Calculated properties

When hexagonal AgLuSi (#189) (r2SCAN-relaxed structure) is calculated with LAK, the ballistic conductance per unit area across the (0001) plane is 0.114 ×10¹⁵ S/m², the ballistic conductance per unit area across the (10-10) plane is 0.0697 ×10¹⁵ S/m², the ballistic conductance per unit area across the (11-20) plane is 0.0683 ×10¹⁵ S/m² and the ballistic conductance per unit area across the (10-11) plane is 0.106 ×10¹⁵ S/m².